Ge on Al's site next to Ti on Al's site in wurtzite AlN (P63mc) (charge -1, spin 1/2, about Cs symmetry) was studied in DD-PBE0 on HSE06 geometries, where its spin population summed over all Al atoms equals 0.05 electrons, its spin population summed over all Ge atoms equals 0.03 electrons, its spin population summed over all N atoms equals 0.08 electrons and its spin population summed over all Ti atoms equals 0.84 electrons.
Within PBEsol on HSE06 geometries, Rh_Al in alpha-alumina (R-3c) (charge +1, spin 1/2, about C1 symmetry) is found to have a spin population summed over all Al atoms of 0.02 electrons, a spin population summed over all O atoms of 0.39 electrons and a spin population summed over all Rh atoms of 0.60 electrons.